{"formula": "Ir₄Sr₇O₁₅", "sg": "P2₁, #4", "xc": "DFT-r2SCAN", "electron effective mass me* along the c direction [m0]": 0.93, "electron effective mass along the b axis [m0]": 1.8, "electron effective mass m* parallel to the reciprocal axis a* [m0]": 9.6}
{"formula": "InBaRbP₂", "sg": "C2/m, #12", "xc": "r²SCAN+rVV10", "electron effective mass along the b axis [m0]": 0.18, "me* (12° from a*) [m0]": 0.23, "electron effective mass at 12° from the c axis [m0]": 0.35}
{"formula": "alpha-lead tin fluoride", "xc": "r²SCAN+rVV10", "me* in the ab plane [m0]": 0.49, "electron effective mass me* along the c direction [m0]": 2.6}
{"formula": "CsSeO₂F", "sg": "P2₁/m, #11", "xc": "r²SCAN+rVV10", "electron effective mass along [100] [m0]": 0.50, "electron effective mass along the b axis [m0]": 4.5}
{"formula": "Na2SrPbBr6", "sg": "R3", "xc": "r²SCAN+rVV10", "me* in the ab plane [m0]": 1.0, "electron effective mass me* along the c direction [m0]": 2.4}
{"formula": "ScAgTl₂Cl₆", "sg": "R3̄, #148", "xc": "r²SCAN+rVV10", "me* in the ab plane [m0]": 3.0, "electron effective mass me* along the c direction [m0]": 3.3}
{"formula": "Li2NiTiO4", "sg": "P2/m", "xc": "r²SCAN+U", "electron effective mass along the b axis [m0]": 0.79, "effective electron mass m*e (∥ [101]) [m0]": 3.2}
{"formula": "AlCa₃Sb₃", "sg": "Cmce, #64", "xc": "r²SCAN+rVV10", "electron effective mass along the b axis [m0]": 0.39, "electron effective mass me* along the c direction [m0]": 0.45, "electron effective mass along [100] [m0]": 0.66}
{"formula": "Cu2CdSiSe2S2", "sg": "C2", "xc": "DFT-r2SCAN", "electron m* at 11° relative to the a–b plane normal [m0]": 0.17, "electron effective mass along the b axis [m0]": 0.17, "electron effective mass along a direction 11° from [100] [m0]": 0.19}
{"formula": "Cs2RbSb2Cl9", "sg": "P-3m1", "xc": "r²SCAN+rVV10", "me* in the ab plane [m0]": 0.90, "electron effective mass me* along the c direction [m0]": 0.64}
{"formula": "Mn₂Ca₂O₂SeS", "sg": "Cm, #8", "xc": "DFT-r2SCAN", "electron effective mass at 28° from [101̄] [m0]": 0.61, "electron effective mass along the b axis [m0]": 0.84, "electron effective mass at 15° from [101] [m0]": 1.7}
{"formula": "CrMgAg₂F₇ weberite", "xc": "r²SCAN+U", "electron effective mass me* along the c direction [m0]": 0.61, "electron effective mass along the b axis [m0]": 0.64, "electron effective mass along [100] [m0]": 0.66}
{"formula": "C₈H₉N₃O", "sg": "P1̄, #2", "xc": "r²SCAN+rVV10", "electron effective mass at 16° from [101] [m0]": 4.3, "me* (22° from a*) [m0]": 6.4, "electron effective mass at 8° from the b axis [m0]": 8.4}
{"formula": "Cs2PbF6", "sg": "P-3m1", "xc": "DFT-r2SCAN", "me* in the ab plane [m0]": 1.1, "electron effective mass me* along the c direction [m0]": 1.3}
{"formula": "VFr₂I₅", "sg": "Fmm2, #42", "xc": "r²SCAN+U+rVV10", "electron effective mass along [100] [m0]": 23}
{"formula": "SnMgCu₂Te₄", "sg": "I4̄2m, #121", "xc": "r²SCAN+rVV10", "me* in the ab plane [m0]": 0.24, "electron effective mass me* along the c direction [m0]": 0.30}